| Crystal | Symmetry | System | Functional | Remark | Result |
|---|---|---|---|---|---|
| CaCuO$_2$ | No. 123 | (100) facet, CuO-terminated, with CaO beneath, from the bulk band edges | HSE06 | - | ionization potential 5.95 eV |
| GaInO$_4$Zn | No. 10 | vacancy–nitrogen complex (VZn–NO), modeled as an ordered alloy | r2SCAN | N_O–v_Zn(+3) can rearrange into a lower defect; the host may rearrange around N_O–v_Zn(+3); N_O–v_Zn can rearrange into a lower defect; N_O(+4) may not be converged | binding energy (positive if they attract) (N_O(+4) + v_Zn(-1) → N_O–v_Zn(+3)) 4.82 eV |
| ScSb3Te6 | R-3m | Te on Sb's site | r²SCAN+rVV10 with HSE06 band edges | - | zero phonon line (electron capture at charge 0) 0.68 eV; relaxation energy (electron capture at charge 0) 0.47 eV; mean phonon energy (electron capture at charge 0) 7 meV; lower bound on the Huang Rhys factor (electron capture at charge 0) 64.9; classical barrier to nonradiative capture (electron capture at charge 0) 0.02 eV |
| B$_6$O$_{18}$RhSr$_6$Y | No. 148 | (31$\bar{4}$2) facet, terminated by Sr (out of Sr$_2$BO), with O, a half-occupied layer of O, a half-occupied layer of O, SrBO (out of Sr$_2$BO) and SrB$_2$O$_3$ beneath | r2SCAN | - | outer atoms move out from slab middle (Sr) -0.27 Å |
| θ-Al$_2$O$_3$ | No. 12 | vacancy–nitrogen complex (VAl–NO) | HSE06 | N_O–v_Al can rearrange into a lower defect | metastable transition level above valence band (0/-1) 2.89 eV; metastable transition level below conduction band (0/-1) 3.68 eV; metastable transition level above valence band (-1/-2) 2.44 eV; metastable transition level below conduction band (-1/-2) 4.13 eV |
| Ag$_4$CdS$_7$Si$_2$ | No. 9 | hydrogen in an interstitial position ($\mathrm{H_{i}}$) | HSE06 | - | transition level above valence band (+1/-1) 1.39 eV; transition level below conduction band (+1/-1) 0.99 eV |
| bixbyite O$_3$Sc$_2$ | - | hydrogen–vacancy complex ($\mathrm{H_{i}}$–$\mathrm{V_{Sc}}$) | HSE06 | the host may rearrange around v_Sc–H_i(+2) | net spin moment (charge +2) 2 μB |
| RbAuBr4 | P21/c | self-trapped hole | r²SCAN+rVV10 | - | trapping energy 0.26 eV; level above valence band 0.88 eV; distortion energy 0.62 eV; hopping barrier 0.07 eV |
| wurtzite AlN | - | carbon–carbon complex (CN–CN) | PBE0 | - | binding energy (positive if they attract) (C_N(+1) + C_N(+1) → C_N–C_N(+2)) 2.11 eV; binding energy (positive if they attract) (C_N(0) + C_N(0) → C_N–C_N(0)) 0.59 eV; binding energy (positive if they attract) (C_N(-1) + C_N(0) → C_N–C_N(-1)) 0.49 eV; binding energy (positive if they attract) (C_N(-1) + C_N(-1) → C_N–C_N(-2)) -0.57 eV |
| 1T-SSeSn | - | selenium vacancy (VSe) | HSE06 | further charges may be stable | transition level above valence band (+2/+1) 1.03 eV; transition level below conduction band (+2/+1) 0.59 eV; transition level above valence band (+1/0) 1.06 eV; transition level below conduction band (+1/0) 0.56 eV |
| Cd$_2$Se$_3$TeZn$_2$ | No. 5 | neutral zinc vacancy (VZn), in the zinc-rich limit | r²SCAN+rVV10 | - | change of net moment 0.0 μB |
| spinel Ga$_2$O$_4$Zn | No. 227 | oxygen vacancy (VO), under the most favorable growth conditions for the defect | r²SCAN with HSE06 band edges | further charges may be stable | formation energy with Fermi level in mid gap 0.22 eV |
| Cr$_3$NPd | No. 115 | dilute oxygen dopant on a nitrogen site (ON) | r2SCAN | with a chemical potential of -1.72 eV for the replaced atom | heat of solution from its element -3.57 eV |
| wolframite-type MgWO4 | P2/c | (010) surface, ending in 2 O over Mg, from the bulk band edges | r2SCAN | - | ionization potential 7.27 eV |
| Ba3PN | P63/mmc | (0001) surface, ending in half a plane of N over Ba3P | r²SCAN+rVV10 | - | tensile surface stress averaged over directions -0.3 N/m |
| Mn$_3$Pr$_2$S$_{12}$Sb$_4$ | No. 2 | (001) facet, terminated by Sb (out of SbS), with S, S, S, Sb, Pr, S, S, Mn, S, S, Pr, Sb, S, S, S, Mn, SbS and SbS beneath, from the bulk band edges | r2SCAN | 4f levels left out | electron affinity 3.04 eV |
| θ-Al$_2$Cu | - | dilute Sc solute | r2SCAN | it replaces Al | heat of solution at saturation 1.19 eV; change of volume 7.5 Å³ per solute atom |
| Sc3InS6 | R3 | Sc on In's site, in the growth that favours it most | r²SCAN with HSE06 band edges | further charges may be stable | formation energy with Fermi level in mid gap -0.10 eV |
| Fe$_6$Ge$_6$Zr | No. 191 | (0001) facet, terminated by a half-occupied layer of Ge, with Ge beneath | r2SCAN | - | tensile surface stress averaged over directions 2.7 N/m |
| LaO$_9$Ta$_3$ | No. 62 | (010) facet, terminated by a half-occupied layer of LaO$_3$, with 2 O beneath | r2SCAN | - | surface energy 1.34 J/m2 |
| InSe$_3$Si | No. 162 | self-trapped hole | r²SCAN+rVV10 | no self-trapped carrier was found | trapping energy 0.00 eV |
| 1T-ZrS2 | P-3m1 | F on S's site, in the growth that favours it most | r²SCAN+rVV10 with HSE06 band edges | further charges may be stable | formation energy with Fermi level in mid gap 0.32 eV |
| MgRh$_5$Sc$_4$ | No. 123 | (001) facet, Mg-terminated, with Rh beneath | r2SCAN | - | work function 2.89 eV |
| baddeleyite (O$_2$Zr) | - | oxygen–silicon complex ($\mathrm{O_{i}}$–$\mathrm{Si_{Zr}}$) | HSE06 | the host may rearrange around Si_Zr–O_i(+2) | binding energy (positive if they attract) (Fermi level at the host's own trapped hole's level) 0.44 eV |
| Ga$_2$InN$_3$ | No. 36 | carbon dopant on a nitrogen site (CN), 4a position, fractional coordinates 0, 0.19, 0.59, equilibrated with the crystal's decomposition phases | r²SCAN with HSE06 band edges | - | formation energy with Fermi level at valence band top (charge +1) 3.45 eV; formation energy with Fermi level at valence band top (charge 0) 3.37 eV; formation energy with Fermi level at valence band top (charge -1) 4.36 eV |
| Ca3IrO6 | R-3 | - | r2SCAN | - | formation energy -2.36 eV/atom |
| BCoMgO$_4$ | No. 62 | aluminum dopant on a magnesium site (AlMg) | r²SCAN with HSE06 band edges | - | transition level above valence band (+1/0) 3.26 eV; transition level below conduction band (+1/0) 1.14 eV |
| HfO$_2$ | No. 29 | lanthanum dopant on a hafnium site (LaHf) | PBE0 | the host may rearrange around La_Hf(+1); the host may rearrange around La_Hf(+2) | transition level above valence band (+2/+1) 0.76 eV |
| brannerite-type CuO$_6$V$_2$ | No. 12 | (010) facet, CuO6V2-terminated, with CuO6V2 beneath, from the bulk band edges | HSE06 | - | ionization potential 8.25 eV |
| Y2Ru4IrB4 | Fmmm | (111) surface, ending in Ru over Y | r2SCAN | - | work function 3.83 eV |
| AlNbZn | No. 74 | (110) facet, ZnAl-terminated, with Nb beneath | r2SCAN | - | work function 4.67 eV |
| Heusler Ru2MnGa | Fm-3m | (111) surface, ending in half a plane of Ru over Ga | r2SCAN | - | work function 4.55 eV |